Simulation summary

Calculations on CS2 (carbon bisulfide) [No. 60] (at 2 GPa) with HSE06+D3 yield a computed smallest direct gap of 3.572 eV and a hole mass (harmonic mean over directions) of 0.897 m_e. Calculations on Al3GaBP5 [Cm] with DFT-HSE06 yield a shortest distance from B to its first shell of neighbours of 1.985 Å and a longest distance from B to its first shell of neighbours of 2.152 Å. Calculations on W2Ca6N6O [No. 148] (at 9 GPa) with DFT-r2SCAN yield a lattice constant a of 7.211 Å, a lattice constant c of 14.91 Å, a density of 5.253 g/cm³, a mean distance to the nearest neighbour of 2.079 Å, a shortest distance from W to its first shell of neighbours of 1.840 Å and a longest distance from W to its first shell of neighbours of 1.840 Å. With DFT-r2SCAN, we obtain for Al7Ir5 [No. 156] (constrained to the Ir5Co7 lattice) a density of states within about 0.4 eV of the Fermi level of 0.382 states/eV per atom. With DFT-PBEsol, we obtain for Y5S6 [No. 12] (shear strain of +1.12% between the [010] and [001] directions) a density of states within about 0.4 eV of the Fermi level of 0.345 states/eV per atom, an energy relative to the unstrained cell of 0.423 meV/atom and a shear stress of 0.555 GPa. Calculations on Na2SnF6 (sodium hexafluorostannate(IV)) [No. 162] with PET-MAD-S 1.6 (machine-learned potential) yield a lowest optical phonon at the zone centre (negative if imaginary) of 57.89 cm⁻¹. With DFT-r2SCAN, we obtain for IrFe3 [No. 194] (under biaxial strain of +3% in the (0001) plane) (remark: doubtful) an energy relative to the unstrained cell of 38.74 meV/atom. Calculations on Zn2Cd2MgO5 [No. 5] with DFT-HSE06 yield a reflectance at 589 nm of 16.58 %, a refractive index at 589 nm of 2.297, an extinction coefficient at 589 nm of 0.380, a refractive index at 193 nm of 1.825 and an extinction coefficient at 193 nm of 0.477.